Simulation summary

HSE06 run on beta-gallium oxide in C2/m, No. 12, lithium replacing gallium adjacent to a missing oxygen atom, energetically preferred configuration in each charge state (remark: the supercell may bias an open shell's anisotropy; not checked against measurements) finished: CTL (+2/+1) referenced to the valence band edge, cell volume changed hydrostatically by -1.5% = 0.605 eV, CTL (+2/+1) referenced to the valence band edge, cell volume changed hydrostatically by +1.5% = 0.678 eV, Fermi level above E_V at which the stable charge state changes between +2 and +1, with -2% biaxial strain in the (001) plane = 0.537 eV, Fermi level above E_V at which the stable charge state changes between +2 and +1, with +2% biaxial strain in the (001) plane = 0.707 eV, thermodynamic transition level ε(+2/+1) relative to the valence band maximum, uniaxial stress along [100] giving -1% strain = 0.602 eV, thermodynamic transition level ε(+2/+1) relative to the valence band maximum, uniaxial stress along [100] giving +1% strain = 0.681 eV
HSE06 run on beta-silicon nitride, missing nitrogen atom adjacent to a missing silicon atom, energetically preferred configuration in each charge state (remark: the supercell may bias an open shell's anisotropy; not checked against measurements) finished: CTL (0/-1) referenced to the valence band edge, cell volume changed hydrostatically by -1.5% = 0.924 eV, CTL (0/-1) referenced to the valence band edge, cell volume changed hydrostatically by +1.5% = 1.587 eV, Fermi level above E_V at which the stable charge state changes between 0 and -1, with -2% biaxial strain in the (001) plane = 0.423 eV, Fermi level above E_V at which the stable charge state changes between 0 and -1, with +2% biaxial strain in the (001) plane = 2.201 eV, thermodynamic transition level (0/-1) relative to the valence band maximum, uniaxial stress along [100] giving -1% strain, energetically preferred orientation = 1.086 eV, thermodynamic transition level (0/-1) relative to the valence band maximum, uniaxial stress along [100] giving +1% strain, energetically preferred orientation = 1.383 eV
HSE06 run on cubic Y2O3 in Ia-3, interstitial O, in its lowest form at each charge (remark: not checked against measurements) finished: CTL (0/-2) referenced to the valence band edge, cell volume changed hydrostatically by -1.5% = 2.078 eV, CTL (0/-2) referenced to the valence band edge, cell volume changed hydrostatically by +1.5% = 2.030 eV, charge transition level ε(0/-2) relative to the VBM at -2% biaxial strain in the (001) plane, most favorable defect orientation = 2.095 eV, charge transition level ε(0/-2) relative to the VBM at +2% biaxial strain in the (001) plane, most favorable defect orientation = 2.007 eV, thermodynamic transition level (0/-2) relative to the valence band maximum, uniaxial stress along [110] giving -1% strain, energetically preferred orientation = 2.069 eV, thermodynamic transition level (0/-2) relative to the valence band maximum, uniaxial stress along [110] giving +1% strain, energetically preferred orientation = 2.057 eV
HSE06 run on monoclinic HfO2 in P21/c, Ta on Hf's site, in its lowest form at each charge (remark: the supercell may bias an open shell's anisotropy; not checked against measurements) finished: CTL (0/-1) referenced to the valence band edge, cell volume changed hydrostatically by -1.5% = 5.241 eV, CTL (0/-1) referenced to the valence band edge, cell volume changed hydrostatically by +1.5% = 5.128 eV, Fermi level above E_V at which the stable charge state changes between 0 and -1, with -2% biaxial strain in the (001) plane = 5.349 eV, Fermi level above E_V at which the stable charge state changes between 0 and -1, with +2% biaxial strain in the (001) plane = 5.019 eV, thermodynamic transition level ε(0/-1) relative to the valence band maximum, uniaxial stress along [100] giving -1% strain = 5.237 eV, thermodynamic transition level ε(0/-1) relative to the valence band maximum, uniaxial stress along [100] giving +1% strain = 5.118 eV
HSE06 run on sinoite (disilicon dinitride oxide), copper replacing silicon, energetically preferred configuration in each charge state (remark: the supercell may bias an open shell's anisotropy; not checked against measurements) finished: CTL (-2/-3) referenced to the valence band edge, cell volume changed hydrostatically by -1.5% = 5.635 eV, CTL (-2/-3) referenced to the valence band edge, cell volume changed hydrostatically by +1.5% = 5.548 eV, Fermi level above E_V at which the stable charge state changes between -2 and -3, with -2% biaxial strain in the (001) plane = 5.628 eV, Fermi level above E_V at which the stable charge state changes between -2 and -3, with +2% biaxial strain in the (001) plane = 5.506 eV, thermodynamic transition level ε(-2/-3) relative to the valence band maximum, uniaxial stress along [100] giving -1% strain = 5.610 eV, thermodynamic transition level ε(-2/-3) relative to the valence band maximum, uniaxial stress along [100] giving +1% strain = 5.566 eV
HSE06 run on 4H-silicon carbide in P63mc, No. 186, zinc replacing silicon, energetically preferred configuration in each charge state (remark: not checked against measurements) finished: CTL (-1/-2) referenced to the valence band edge, cell volume changed hydrostatically by -1.5% = 1.330 eV, CTL (-1/-2) referenced to the valence band edge, cell volume changed hydrostatically by +1.5% = 1.315 eV, Fermi level above E_V at which the stable charge state changes between -1 and -2, with -2% biaxial strain in the (001) plane = 1.334 eV, Fermi level above E_V at which the stable charge state changes between -1 and -2, with +2% biaxial strain in the (001) plane = 1.174 eV, thermodynamic transition level (-1/-2) relative to the valence band maximum, uniaxial stress along [100] giving -1% strain, energetically preferred orientation = 1.297 eV, thermodynamic transition level (-1/-2) relative to the valence band maximum, uniaxial stress along [100] giving +1% strain, energetically preferred orientation = 1.307 eV
HSE06 run on wurtzite aluminum nitride, selenium replacing nitrogen, energetically preferred configuration in each charge state (remark: not checked against measurements) finished: CTL (+1/0) referenced to the valence band edge, cell volume changed hydrostatically by -1.5% = 5.243 eV, CTL (+1/0) referenced to the valence band edge, cell volume changed hydrostatically by +1.5% = 5.147 eV, Fermi level above E_V at which the stable charge state changes between +1 and 0, with -2% biaxial strain in the (001) plane = 5.361 eV, Fermi level above E_V at which the stable charge state changes between +1 and 0, with +2% biaxial strain in the (001) plane = 4.995 eV, thermodynamic transition level (+1/0) relative to the valence band maximum, uniaxial stress along [100] giving -1% strain, energetically preferred orientation = 5.221 eV, thermodynamic transition level (+1/0) relative to the valence band maximum, uniaxial stress along [100] giving +1% strain, energetically preferred orientation = 5.154 eV
HSE06 run on α-gallium nitride, tungsten interstitial, energetically preferred configuration in each charge state (remark: not checked against measurements) finished: CTL (+3/+2) referenced to the valence band edge, cell volume changed hydrostatically by -1.5% = 1.717 eV, CTL (+3/+2) referenced to the valence band edge, cell volume changed hydrostatically by +1.5% = 1.669 eV, Fermi level above E_V at which the stable charge state changes between +3 and +2, with +2% biaxial strain in the (001) plane = 1.915 eV, thermodynamic transition level (+3/+2) relative to the valence band maximum, uniaxial stress along [100] giving -1% strain, energetically preferred orientation = 1.573 eV, thermodynamic transition level (+3/+2) relative to the valence band maximum, uniaxial stress along [100] giving +1% strain, energetically preferred orientation = 1.702 eV
HSE06 run on baddeleyite (zirconia), magnesium replacing zirconium, energetically preferred configuration in each charge state (remark: not checked against measurements) finished: CTL (0/-2) referenced to the valence band edge, cell volume changed hydrostatically by -1.5% = 1.408 eV, CTL (0/-2) referenced to the valence band edge, cell volume changed hydrostatically by +1.5% = 1.377 eV, Fermi level above E_V at which the stable charge state changes between 0 and -2, with -2% biaxial strain in the (001) plane = 1.536 eV, Fermi level above E_V at which the stable charge state changes between 0 and -2, with +2% biaxial strain in the (001) plane = 1.323 eV, thermodynamic transition level ε(0/-2) relative to the valence band maximum, uniaxial stress along [100] giving -1% strain = 1.414 eV, thermodynamic transition level ε(0/-2) relative to the valence band maximum, uniaxial stress along [100] giving +1% strain = 1.367 eV
HSE06 run on C in Fd-3m, B on C's site next to interstitial H, in its lowest form at each charge (remark: the pair may not be bound) finished: CTL (-1/-2) referenced to the valence band edge, cell volume changed hydrostatically by -1.5% = 5.104 eV, CTL (-1/-2) referenced to the valence band edge, cell volume changed hydrostatically by +1.5% = 5.042 eV, charge transition level ε(-1/-2) relative to the VBM at -2% biaxial strain in the (001) plane, most favorable defect orientation = 4.980 eV, thermodynamic transition level (-1/-2) relative to the valence band maximum, uniaxial stress along [110] giving -1% strain, energetically preferred orientation = 5.012 eV, thermodynamic transition level (-1/-2) relative to the valence band maximum, uniaxial stress along [110] giving +1% strain, energetically preferred orientation = 4.959 eV
HSE06 run on silicon-I, substitutional platinum dopant, energetically preferred configuration in each charge state (remark: the spin is unsure) finished: CTL (+1/0) referenced to the valence band edge, cell volume changed hydrostatically by -1.5% = 0.325 eV, CTL (+1/0) referenced to the valence band edge, cell volume changed hydrostatically by +1.5% = 0.341 eV, charge transition level ε(+1/0) relative to the VBM at -2% biaxial strain in the (001) plane, most favorable defect orientation = 0.048 eV, charge transition level ε(+1/0) relative to the VBM at +2% biaxial strain in the (001) plane, most favorable defect orientation = 0.110 eV, thermodynamic transition level (+1/0) relative to the valence band maximum, uniaxial stress along [110] giving -1% strain, energetically preferred orientation = 0.209 eV, thermodynamic transition level (+1/0) relative to the valence band maximum, uniaxial stress along [110] giving +1% strain, energetically preferred orientation = 0.260 eV
HSE06 run on rutile SnO2 in P42/mnm, Mn on Sn's site, in its lowest form at each charge (remark: the supercell may bias an open shell's anisotropy; a doubtful electronic state; not checked against measurements) finished: CTL (0/-1) referenced to the valence band edge, cell volume changed hydrostatically by -1.5% = 2.540 eV, CTL (0/-1) referenced to the valence band edge, cell volume changed hydrostatically by +1.5% = 2.271 eV, Fermi level above E_V at which the stable charge state changes between 0 and -1, with -2% biaxial strain in the (001) plane = 2.527 eV, Fermi level above E_V at which the stable charge state changes between 0 and -1, with +2% biaxial strain in the (001) plane = 2.096 eV, thermodynamic transition level ε(0/-1) relative to the valence band maximum, uniaxial stress along [100] giving -1% strain = 2.441 eV, thermodynamic transition level ε(0/-1) relative to the valence band maximum, uniaxial stress along [100] giving +1% strain = 2.386 eV
HSE06 run on HZO in Pc, No. 7, hydrogen interstitial adjacent to a hydrogen interstitial, ordered alloy, lowest-energy configuration for each charge state (remark: the pair may not be bound; not checked against measurements) finished: CTL (+2/0) referenced to the valence band edge, cell volume changed hydrostatically by -1.5% = 3.827 eV, CTL (+2/0) referenced to the valence band edge, cell volume changed hydrostatically by +1.5% = 3.817 eV, Fermi level above E_V at which the stable charge state changes between +2 and 0, with -2% biaxial strain in the (001) plane = 3.850 eV, Fermi level above E_V at which the stable charge state changes between +2 and 0, with +2% biaxial strain in the (001) plane = 3.791 eV, thermodynamic transition level ε(+2/0) relative to the valence band maximum, uniaxial stress along [100] giving -1% strain = 3.791 eV, thermodynamic transition level ε(+2/0) relative to the valence band maximum, uniaxial stress along [100] giving +1% strain = 3.838 eV
HSE06 run on bixbyite indium oxide in Ia-3, No. 206, aluminum replacing indium, energetically preferred configuration in each charge state (remark: the supercell may bias an open shell's anisotropy; its two charges lie on unlike sites or axes; not checked against measurements) finished: CTL (+1/0) referenced to the valence band edge, cell volume changed hydrostatically by -1.5% = 0.376 eV, CTL (+1/0) referenced to the valence band edge, cell volume changed hydrostatically by +1.5% = 0.434 eV, charge transition level ε(+1/0) relative to the VBM at -2% biaxial strain in the (001) plane, most favorable defect orientation = 0.397 eV, charge transition level ε(+1/0) relative to the VBM at +2% biaxial strain in the (001) plane, most favorable defect orientation = 0.443 eV, thermodynamic transition level (+1/0) relative to the valence band maximum, uniaxial stress along [110] giving -1% strain, energetically preferred orientation = 0.422 eV, thermodynamic transition level (+1/0) relative to the valence band maximum, uniaxial stress along [110] giving +1% strain, energetically preferred orientation = 0.416 eV
HSE06 run on α-quartz germanium dioxide in P3121, No. 152, hydrogen interstitial adjacent to a hydrogen interstitial, energetically preferred configuration in each charge state (remark: the pair may not be bound; not checked against measurements) finished: CTL (+2/0) referenced to the valence band edge, cell volume changed hydrostatically by -1.5% = 3.572 eV, CTL (+2/0) referenced to the valence band edge, cell volume changed hydrostatically by +1.5% = 3.509 eV, Fermi level above E_V at which the stable charge state changes between +2 and 0, with -2% biaxial strain in the (001) plane = 3.630 eV, Fermi level above E_V at which the stable charge state changes between +2 and 0, with +2% biaxial strain in the (001) plane = 3.448 eV, thermodynamic transition level (+2/0) relative to the valence band maximum, uniaxial stress along [100] giving -1% strain, energetically preferred orientation = 3.567 eV, thermodynamic transition level (+2/0) relative to the valence band maximum, uniaxial stress along [100] giving +1% strain, energetically preferred orientation = 3.526 eV
HSE06 run on hexagonal La2O3 in P-3m1, Co on La's site, in its lowest form at each charge (remark: the supercell may bias an open shell's anisotropy; not checked against measurements) finished: CTL (-1/-2) referenced to the valence band edge, cell volume changed hydrostatically by -1.5% = 4.274 eV, CTL (-1/-2) referenced to the valence band edge, cell volume changed hydrostatically by +1.5% = 4.130 eV, Fermi level above E_V at which the stable charge state changes between -1 and -2, with -2% biaxial strain in the (001) plane = 4.555 eV, Fermi level above E_V at which the stable charge state changes between -1 and -2, with +2% biaxial strain in the (001) plane = 3.742 eV, thermodynamic transition level (-1/-2) relative to the valence band maximum, uniaxial stress along [100] giving -1% strain, energetically preferred orientation = 4.192 eV, thermodynamic transition level (-1/-2) relative to the valence band maximum, uniaxial stress along [100] giving +1% strain, energetically preferred orientation = 4.147 eV
HSE06 run on corundum (alumina), fluorine replacing oxygen adjacent to magnesium replacing aluminum, energetically preferred configuration in each charge state (remark: the pair may not be bound; not checked against measurements) finished: CTL (0/-2) referenced to the valence band edge, cell volume changed hydrostatically by -1.5% = 8.065 eV, CTL (0/-2) referenced to the valence band edge, cell volume changed hydrostatically by +1.5% = 7.910 eV, Fermi level above E_V at which the stable charge state changes between 0 and -2, with -2% biaxial strain in the (001) plane = 8.095 eV, thermodynamic transition level (0/-2) relative to the valence band maximum, uniaxial stress along [100] giving -1% strain, energetically preferred orientation = 8.010 eV, thermodynamic transition level (0/-2) relative to the valence band maximum, uniaxial stress along [100] giving +1% strain, energetically preferred orientation = 7.924 eV
HSE06 run on MgO in Fm-3m, interstitial O, in its lowest form at each charge (remark: not checked against measurements) finished: CTL (0/-2) referenced to the valence band edge, cell volume changed hydrostatically by -1.5% = 5.084 eV, CTL (0/-2) referenced to the valence band edge, cell volume changed hydrostatically by +1.5% = 4.851 eV, charge transition level ε(0/-2) relative to the VBM at -2% biaxial strain in the (001) plane, most favorable defect orientation = 4.950 eV, charge transition level ε(0/-2) relative to the VBM at +2% biaxial strain in the (001) plane, most favorable defect orientation = 4.593 eV, thermodynamic transition level (0/-2) relative to the valence band maximum, uniaxial stress along [110] giving -1% strain, energetically preferred orientation = 4.988 eV, thermodynamic transition level (0/-2) relative to the valence band maximum, uniaxial stress along [110] giving +1% strain, energetically preferred orientation = 4.876 eV
HSE06 run on wurtzite zinc oxide in P63mc, No. 186, arsenic replacing zinc, energetically preferred configuration in each charge state (remark: not checked against measurements) finished: CTL (+3/+1) referenced to the valence band edge, cell volume changed hydrostatically by -1.5% = 1.682 eV, CTL (+3/+1) referenced to the valence band edge, cell volume changed hydrostatically by +1.5% = 1.788 eV, Fermi level above E_V at which the stable charge state changes between +3 and +1, with -2% biaxial strain in the (001) plane = 1.546 eV, Fermi level above E_V at which the stable charge state changes between +3 and +1, with +2% biaxial strain in the (001) plane = 1.940 eV, thermodynamic transition level ε(+3/+1) relative to the valence band maximum, uniaxial stress along [100] giving -1% strain = 1.690 eV, thermodynamic transition level ε(+3/+1) relative to the valence band maximum, uniaxial stress along [100] giving +1% strain = 1.746 eV
HSE06 run on zinc blende SiGe, missing germanium atom adjacent to a missing silicon atom, ordered alloy, lowest-energy configuration for each charge state (remark: the spin is unsure; not checked against measurements) finished: CTL (-1/-2) referenced to the valence band edge, cell volume changed hydrostatically by -1.5% = 0.708 eV, CTL (-1/-2) referenced to the valence band edge, cell volume changed hydrostatically by +1.5% = 0.584 eV, charge transition level ε(-1/-2) relative to the VBM at +2% biaxial strain in the (001) plane, most favorable defect orientation = 0.572 eV, thermodynamic transition level (-1/-2) relative to the valence band maximum, uniaxial stress along [110] giving +1% strain, energetically preferred orientation = 0.647 eV
HSE06 run on CuAu-I ordered InGaAs2, missing gallium atom, ordered alloy, lowest-energy configuration for each charge state (remark: the spin is unsure; not checked against measurements) finished: CTL (-1/-2) referenced to the valence band edge, cell volume changed hydrostatically by -1.5% = 0.346 eV, CTL (-1/-2) referenced to the valence band edge, cell volume changed hydrostatically by +1.5% = 0.379 eV, Fermi level above E_V at which the stable charge state changes between -1 and -2, with -2% biaxial strain in the (001) plane = 0.233 eV, Fermi level above E_V at which the stable charge state changes between -1 and -2, with +2% biaxial strain in the (001) plane = 0.434 eV, thermodynamic transition level (-1/-2) relative to the valence band maximum, uniaxial stress along [100] (tetragonal axes) giving -1% strain, energetically preferred orientation = 0.299 eV, thermodynamic transition level (-1/-2) relative to the valence band maximum, uniaxial stress along [100] (tetragonal axes) giving +1% strain, energetically preferred orientation = 0.357 eV
HSE06 run on InGaZnO4 in P2/m, Al on Zn's site next to interstitial O, with its cations ordered, in its lowest form at each charge (remark: not checked against measurements) finished: CTL (+1/-1) referenced to the valence band edge, cell volume changed hydrostatically by -1.5% = 1.969 eV, CTL (+1/-1) referenced to the valence band edge, cell volume changed hydrostatically by +1.5% = 2.041 eV, Fermi level above E_V at which the stable charge state changes between +1 and -1, with -2% biaxial strain in the (001) plane = 2.281 eV, Fermi level above E_V at which the stable charge state changes between +1 and -1, with +2% biaxial strain in the (001) plane = 1.719 eV, thermodynamic transition level ε(+1/-1) relative to the valence band maximum, uniaxial stress along [100] giving -1% strain = 2.061 eV